Simulation summary

Calculations on a neutral missing W atom (v_W) in AlWNb6 (Pm-3) (calculated in a cell of 32 atoms) with r2SCAN yield a near-Fermi-level density of states (DOS, window half-width ≈ 0.4 eV) of 0.902 states/eV per atom.
With r2SCAN, we obtain for ZnRu2La5 (Fmmm) a near-Fermi-level density of states (DOS, window half-width ≈ 0.4 eV) of 0.926 states/eV per atom.
Calculations on Au3Ag2Bi3 (P63/mcm) with PBEsol yield a near-Fermi-level density of states (DOS, window half-width ≈ 0.4 eV) of 0.371 states/eV per atom.
With PBEsol, we obtain for SnAuPd2 (P4/mmm) a near-Fermi-level density of states (DOS, window half-width ≈ 0.4 eV) of 0.497 states/eV per atom.
Calculations on B on the S site (B_S) (site 2 of 3) in pentavanadium octasulfide (C2/m) (1/16 substitution) with PBEsol (remark: doubtful: the moment doesn't fit the electron count, so bands are partly filled on this k-mesh) yield a near-Fermi-level density of states (DOS, window half-width ≈ 0.4 eV) of 0.645 states/eV per atom, a DOS spin polarization near E_F of 17.40 %, a total spin magnetic moment of the cell of 1.984 Bohr magnetons and a largest local magnetic moment (spin contribution) of 1.354 Bohr magnetons.
With AM05, we obtain for ScTi3As2 (I4mm) a near-Fermi-level density of states (DOS, window half-width ≈ 0.4 eV) of 0.830 states/eV per atom.
Calculations on a neutral V vacancy in Hf2Nb2VC5 (R-3m) (40-atom cell) with r2SCAN+SOC yield a near-Fermi-level density of states (DOS, window half-width ≈ 0.4 eV) of 0.257 states/eV per atom.
With r2SCAN, we obtain for InRuGa (Cmcm) a near-Fermi-level density of states (DOS, window half-width ≈ 0.4 eV) of 0.365 states/eV per atom.
With r2SCAN, we obtain for Ti on the Zr site (Ti_Zr) in Mo3Zr3N4 (R32) (1/12 substitution) a near-Fermi-level density of states (DOS, window half-width ≈ 0.4 eV) of 0.485 states/eV per atom.
Calculations on As on the P site (As_P) (next to 2 Hf and 4 Zr) in Zr3HfP4 (Pm-3m) (1/16 substitution) with r2SCAN+SOC yield a near-Fermi-level density of states (DOS, window half-width ≈ 0.4 eV) of 0.435 states/eV per atom.
Calculations on Sn3Si2 (Imm2) with r2SCAN yield a near-Fermi-level density of states (DOS, window half-width ≈ 0.4 eV) of 0.066 states/eV per atom.
With r2SCAN, we obtain for Pd3MgSr3 (Cmcm) a near-Fermi-level density of states (DOS, window half-width ≈ 0.4 eV) of 0.422 states/eV per atom, a G_Hill of 21.68 GPa, an E_Hill of 56.28 GPa, a Poisson's ratio (Hill) of 0.298, a longitudinal wave speed c_L in a polycrystal of 3.704 km/s and a polycrystalline shear wave velocity of 1.988 km/s.
Calculations on Re on the W site (Re_W) (next to 8 W) in MoW3 (Fm-3m) (1/24 substitution) with r2SCAN+SOC (remark: doubtful) yield a near-Fermi-level density of states (DOS, window half-width ≈ 0.4 eV) of 0.518 states/eV per atom.
Calculations on a neutral missing As atom (v_As) in BiAs3 (R-3m) (calculated in a cell of 32 atoms) with HSE06 yield a near-Fermi-level density of states (DOS, window half-width ≈ 0.4 eV) of 0.184 states/eV per atom.
With HSE12, we obtain for a neutral O interstitial in TaNb2Rh3 (P4/mmm) (24-atom cell) a near-Fermi-level density of states (DOS, window half-width ≈ 0.4 eV) of 0.526 states/eV per atom.
Calculations on a neutral Pd-on-Li antisite (next to 4 Li and 4 Pd) in Li2PdSb (F-43m) (32-atom cell) with r2SCAN yield a near-Fermi-level density of states (DOS, window half-width ≈ 0.4 eV) of 0.321 states/eV per atom.